PBEsol + Kubo-Greenwood predicts that Al lattice sites left vacant at random in ruthenium monoaluminide (Pm-3m) (6.1 defects per 100 lattice sites, i.e. 12% of the Al sublattice, static lattice, directionally averaged) (remark: not checked against measurements; run without spin, though such a defect may be magnetic) has a residual resistivity ρ0 of 39.0 uOhm cm and a residual resistivity per unit defect concentration of 6.4 μΩ cm per % of sites.
HSE06 on r2SCAN geometries gives an O atom (bonded to 2 Ga and 2 Zn; 3.36 Å from the defect) at an O vacancy (charge 0; the missing O was bonded to 3 Ga; nearest metals Ga at 1.5 Å, Ga at 1.9 Å, Ga at 2.5 Å, Ga at 3.1 Å and Ga at 3.5 Å) in amorphous Ga-Zn oxide (Ga:Zn = 5:1) (remark: such values missed their lab check; a learned potential made the glass) a ¹⁷O NMR quadrupolar coupling parameter C_Q of -3.88 MHz.
r2SCAN+rVV10 gives Mo_3 cluster adsorbed on Mo(110) (lowest-energy isomer identified, without surface reaction) (remark: this method missed its lab check) an energy released per atom when isolated adatoms aggregate into the cluster (positive if exothermic) of 0.27 eV, an energy to remove one atom from the cluster as an isolated adatom of 0.43 eV, an E/atom above the bulk metal of 0.87 eV and a per-atom atomization energy of the supported cluster, to free atoms and the bare surface of 5.12 eV.
HSE gives N on O's site in amorphous In2O3 (remark: a learned potential made the glass; not checked against measurements, and a related check on crystals missed; a single hole may be bound too weakly) a standard deviation over sites of the effective correlation energy U of 0.68 eV.
DD-r2SCAN predicts that La on the Hf site in m-hafnium dioxide (overall spin moment 3 μB when the defect charge is +2, 2 μB when it is +1) (remark: the same atoms are lower as another defect; the host also self-traps holes; such values missed their lab check) has an E_abs for hole photoemission to the valence band from q = +2 (vertical) of 2.10 eV.
r²SCAN predicts that a Zn atom (bonded to 4 O; 2.81 Å from the defect) at an O vacancy holding two H (charge 0; as two H on metals; the missing O was bonded to 1 Ga and 2 Zn; nearest metals Ga at 1.8 Å, Zn at 2.0 Å, Zn at 2.8 Å, In at 2.9 Å and Ga at 3.7 Å) in underdense amorphous InGaZnO4 of density 4.75 g/cm³ (remark: such values missed their lab check; a learned potential made the glass) has a nuclear quadrupole coupling constant C_Q of ⁶⁷Zn of 26.7 MHz and a quadrupolar asymmetry of 0.73.
HSE06 ΔSCF on r2SCAN geometries predicts that a Zn atom (neighbours O at 1.91, 1.92 and 1.94 Å; nearest metal Zn at 2.99 Å; 2.37 Å from the defect) at an O vacancy (charge +2; the missing O was bonded to 4 Zn; nearest metals Zn at 2.0 Å, Zn at 2.4 Å, Zn at 2.4 Å, Zn at 2.5 Å and Zn at 3.2 Å) in a-InZnO (In:Zn = 1:5) (remark: not checked against measurements; a learned potential made the glass; includes a lasting rearrangement of the glass; without the cell's charged background, about 0.2 eV higher per unit of positive charge) has a Zn 2p core-level binding energy shift relative to the Zn average in the defect-free film of 0.91 eV.
LAK on r2SCAN geometries gives an O atom (bonded to 1 In, 1 Ga and 1 Zn at 1.83 to 2.12 Å) in amorphous phase of In-Ga-Zn-O with 1:1:2 cation stoichiometry (defect-free, melt-quenched sample 3) (remark: such values missed their lab check; a learned potential made the glass) a ¹⁷O NMR quadrupolar coupling parameter C_Q of 5.30 MHz.
r2SCAN+rVV10 gives (benzene)(1,3-cyclohexadiene)ruthenium adsorbed on a full inhibitor layer of bis(dimethylamino)dimethylsilane (bound by SiMe2(NMe2)2 + H* → SiC4H12N* + C2H7N; 2.1 per nm²) on amorphous SiO2 with 4.1 OH per nm² (1.45 nm² cell) (remark: not checked against measurements; one patch of a glass that a learned potential made; the slab has a lower form) an energy of molecular adsorption, with negative values meaning bound of -0.77 eV.
rev-vdW-DF2//r2SCAN+rVV10 predicts that the reaction 1/2 I2(g) → I(surface) on NiSi(010) (Pnma, b < a and b < c) with 3.5 I atoms per nm² adsorbed on the clean surface (1.13 nm² surface cell) (remark: not checked against measurements; a rebuilt layer, which a real surface needn't reach; the starting surface has a lower form) has an integral reaction energy at this coverage, averaged from zero coverage of -1.54 eV and an interval-averaged reaction energy (coverage from 0.9/nm² to the current coverage) of -1.52 eV.
r2SCAN+rVV10 on rev-vdW-DF2 geometries gives an ordered monolayer of the carboxylic acid C5H10O2 (R-COOH → RCOO* + ½ H2, R = butyl) on bare Au(111) (5.49 molecules per nm², 2 per cell) (remark: not checked against measurements; without the herringbone reconstruction) a monolayer formation energy per molecule from the uncoated substrate and the vapor (negative values favorable) of -0.15 eV and a bare-surface work function Φ0 of 5.28 eV.
ωB97M-V/SMD//B3LYP-D4 with no outer waters predicts that aqueous [B(OH)3] (trigonal planar, singlet) has an ε_HOMO of -11.843 eV, a lowest unoccupied molecular orbital (LUMO) energy (state may be diffuse) of 0.612 eV, a ΔG_solv (implicit solvent) of -45.9 kJ mol⁻¹ and a dipole moment of 0.02 D.